Simulation summary

HSE06, on the structure from r2SCAN, of the electrons alone, at long wavelengths gives calcium gallium nitride (Ca3GaN3) (P2_1/c) a HSE06 birefringence of 0.035 and a refractive index n (HSE06) of 2.323.
In experiments on InLiS2 (Pna21), the refractive index is 2.0319 (single crystal, at 10000 nm, least principal value, as-grown). HSE06, on the structure from r2SCAN, of the electrons alone, at long wavelengths gives orthorhombic InLiS2 a HSE06 birefringence of 0.041 and a refractive index n (HSE06) of 2.113.
HSE06, on the structure from r2SCAN, of the electrons alone, at long wavelengths predicts that scandium carbide (Sc4C3) (I-43d) has a HSE06 birefringence of 0.000 and a refractive index n (HSE06) of 3.689.
Experiment gives Pb3ZnNb2O9 (perovskite) a refractive index of 2.5 (single crystal, at 632.8 nm, in the basal plane, 293 K). Experiment gives Pb3ZnNb2O9 (rhombohedral, R3m) a size of the birefringence of 0.013 (single crystal, 298 K, optically positive, no applied field). HSE06, on the structure from r2SCAN, of the electrons alone, at long wavelengths gives Pb3ZnNb2O9 (Cm) a HSE06 birefringence of 0.110 and a refractive index n (HSE06) of 2.350.
HSE06, on the structure from r2SCAN+rVV10, of the electrons alone, at long wavelengths gives Bi2TeSe2 (Pnma) a HSE06 birefringence of 0.974 and a refractive index n (HSE06) of 3.921.
HSE06, on the structure from r2SCAN+rVV10, of the electrons alone, at long wavelengths predicts that MgSb2Te4 (R-3m) has a HSE06 birefringence of 0.823 and a refractive index n (HSE06) of 4.364.
HSE06, on the structure from r2SCAN+rVV10, of the electrons alone, at long wavelengths gives Sb2TeS2 (R-3m) a HSE06 birefringence of 1.569 and a refractive index n (HSE06) of 4.391.
HSE06, on the structure from r2SCAN, of the electrons alone, at long wavelengths predicts that Ca2BiO6As (Cmc2_1) has a HSE06 birefringence of 0.129 and a refractive index n (HSE06) of 1.842.
Experimentally, GaN (P63mc) has a refractive index of 2.4 (wurtzite, at 555 nm, 300 K). HSE06, on the structure from r2SCAN, of the electrons alone, at long wavelengths predicts that gallium nitride (GaN) has a HSE06 birefringence of 0.032 and a refractive index n (HSE06) of 2.268.
HSE06, on the structure from r2SCAN, of the electrons alone, at long wavelengths gives barium zinc fluoride (Ba2Zn7F18) (P-1) a HSE06 birefringence of 0.015 and a refractive index n (HSE06) of 1.530.
HSE06, on the structure from r2SCAN, of the electrons alone, at long wavelengths predicts that zirconium niobium oxide (ZrNb3O6) (R-3) has a HSE06 birefringence of 0.032 and a refractive index n (HSE06) of 2.411.
HSE06, on the structure from r2SCAN, of the electrons alone, at long wavelengths gives gadolinium indium oxide (Gd3InO6) (Ia-3) a HSE06 birefringence of 0.000 and a refractive index n (HSE06) of 1.954.
HSE06, on the structure from r2SCAN, of the electrons alone, at long wavelengths predicts that rubidium tantalum fluoride (Rb2TaF7) (Pmmn) has a HSE06 birefringence of 0.014 and a refractive index n (HSE06) of 1.405.
HSE06, on the structure from r2SCAN, of the electrons alone, at long wavelengths gives Li2HfO3 (Cmmm) a HSE06 birefringence of 0.227 and a refractive index n (HSE06) of 1.839.
HSE06, on the structure from r2SCAN, of the electrons alone, at long wavelengths gives SnP4O12 (Pbcn) a HSE06 birefringence of 0.031 and a refractive index n (HSE06) of 1.540.
HSE06, on the structure from r2SCAN+rVV10, of the electrons alone, at long wavelengths gives indium sulfide (In2S5) (C2/m) a HSE06 birefringence of 1.112 and a refractive index n (HSE06) of 2.777.